With GGA-PBE, we obtain for a neutral Ni-on-Si antisite (next to 3 Co and 1 Ni) in Ta2CoNiSi2 in R3m (24-atom cell) a N(E) within ~0.4 eV of E$_{F}$ of 0.154 states/eV per atom.
With PBEsol+D3(BJ), we obtain for tetragonal Li$_{2}$CaSi (lithium calcium silicide) in P4/mmm a mean magnitude of the group velocity on the Fermi surface of 3.741 10⁵ m/s.
With PET-OMat-S (machine-learned potential), we obtain for a neutral Li vacancy in LiH in Fm-3m (54-atom cell, Li-rich) an energy of formation of 2.0 eV.
With r²SCAN, we obtain for a neutral V$_{Ir}$ center in L12 HfIr$_{3}$ (32-atom cell) a mean outward relaxation of the nearest neighbours around the defect of -0.012 Å and a largest host-atom relaxation distance of 0.049 Å.
With r²SCAN, we obtain for trigonal ordered InAs$_{0.5}$Sb$_{0.5}$ in P3m1 a unit cell dimension a of 4.470 Å and a cell parameter along the c axis of 7.363 Å.
Calculations on the (11-20) surface of Ga5P4As in R3m (5.8 Å film) with r²SCAN (remark: doubtful: it includes the strain energy of another functional's geometry) yield a surface energy σ of 0.9 J m-2.
Calculations on orthorhombic intermetallic TaAl in Cmmm with GGA-PBEsol yield a N(E) within ~0.2 eV of E$_{F}$ of 0.358 states/eV per atom and a mean magnitude of the group velocity on the Fermi surface of 5.629 10⁵ m/s.
With GGA-PBEsol, we obtain for the (010) facet of orthorhombic intermetallic NbWMo in Fmm2 (11.3 Å film) an E$_{vac}$ − E$_{F}$ of 4.7 eV.